Calculated properties

According to DFT-HSE06, the point defect W_Hf in monoclinic hafnium oxide in P2₁/c (remark: shallow levels aren't counted) has a maximum stable defect charge q of 2 e. At the DFT-HSE06 level, the point defect V_Si in diamond cubic silicon (remark: shallow levels aren't counted) shows a maximum stable defect charge q of 2 e.